Computed values

an extra Cl atom at an interstitial site in a stack of monoclinic HfO2(001) between Ti3AlC(001) electrodes (at interface 1, 1.9 Å away from the last atomic plane of the electrode, 7.5×10¹³ cm⁻²) was studied in PBEsol (remark: one site in one model; another form of the defect shifts it differently; the oxide holds a little charge at the Fermi level; only its sign was checked against measurements), where its shift in electron barrier height (positive if the EWF increases) equals -0.05 eV.